First-principles data

Q: What does DFT (PBE) give for A15 trimolybdenum silicide (Pm-3n, no. 223)?
A: The net magnetic moment is 0.00 μB/atom.

Task: estimate the r2SCAN meta-GGA result for RhBC4N4 (I-4m2).
Answer: net magnetic moment 0.00 μB/atom

Q: What does PBE0 give for orthorhombic AlLi2NaF6 (Iba2, no. 45)?
A: The net magnetic moment is 0.00 μB/atom.

Task: estimate the r2SCAN meta-GGA result for cubic GaTcVNb (F-43m, no. 216).
Answer: net magnetic moment 0.50 μB/atom

Task: estimate the r2SCAN meta-GGA result for tetragonal Al2CdGeN4 (I-42m, no. 121).
Answer: net magnetic moment 0.00 μB/atom

Q: What does HSE06 hybrid DFT give for rhombohedral RuLiO3 (R3c, no. 161)?
A: The net magnetic moment is 0.00 μB/atom.

Task: estimate the DFT (PBE) result for orthorhombic FeTiH2 (Cmmm, no. 65).
Answer: net magnetic moment 0.00 μB/atom

Task: estimate the r2SCAN meta-GGA result for orthorhombic CsPbCl3 (Pnma).
Answer: net magnetic moment 0.00 μB/atom

Q: What does r2SCAN+rVV10 give for orthorhombic N2H8Br4 (P222_1, no. 17)?
A: The net magnetic moment is 0.00 μB/atom.

Task: estimate the r2SCAN meta-GGA result for tetragonal AlCaPO (P4/nmm, no. 129) (remark: the magnetic order is undecided).
Answer: net magnetic moment 0.03 μB/atom

Task: estimate the r2SCAN meta-GGA result for Ba2AgWO6 (I4/m).
Answer: net magnetic moment 0.00 μB/atom

Q: What does r2SCAN+rVV10 give for hexagonal Be2EuLi2Ge2 (P6_3/mmc, no. 194) (remark: the magnetic order is undecided)?
A: The net magnetic moment is 0.00 μB/atom.

Task: estimate the r2SCAN+rVV10 result for K-natrolite (K2Al2Si3O10·2H2O).
Answer: net magnetic moment 0.00 μB/atom

Task: estimate the r2SCAN meta-GGA result for trigonal WTiBaO6 (P321, no. 150).
Answer: net magnetic moment 0.00 μB/atom

Task: estimate the r2SCAN meta-GGA result for monoclinic Ni2YB2 (C2/c, no. 15).
Answer: net magnetic moment 0.00 μB/atom

Q: What does r2SCAN meta-GGA give for SrRu2Sb2 (I4/mmm)?
A: The net magnetic moment is 0.00 μB/atom.

Q: What does HSE06 hybrid DFT give for cubic barium hexafluorozirconate (Fm-3m, no. 225)?
A: The net magnetic moment is 0.00 μB/atom.

Task: estimate the DFT (PBE) result for cubic molybdenum (Im-3m, no. 229).
Answer: net magnetic moment 0.00 μB/atom

Task: estimate the r2SCAN meta-GGA result for NaAsF6 (Fm-3m).
Answer: net magnetic moment 0.00 μB/atom

Q: What does r2SCAN meta-GGA give for ScMgPtAu (F-43m)?
A: The net magnetic moment is 0.00 μB/atom.

Task: estimate the r2SCAN meta-GGA result for hexagonal Pb2CdRh3 (P6/mmm, no. 191).
Answer: net magnetic moment 0.00 μB/atom

Task: estimate the r2SCAN meta-GGA result for Sm7Hg6Si2 (P2/m) (remark: 4f moments left out; the magnetic order is undecided).
Answer: net magnetic moment 0.04 μB/atom

Task: estimate the r2SCAN meta-GGA result for hexagonal GaCuTh (P6_3/mmc, no. 194).
Answer: net magnetic moment 0.00 μB/atom

Task: estimate the DFT (PBE) result for orthorhombic potassium tetrafluorocuprate(II) (Cmce, no. 64).
Answer: net magnetic moment 0.14 μB/atom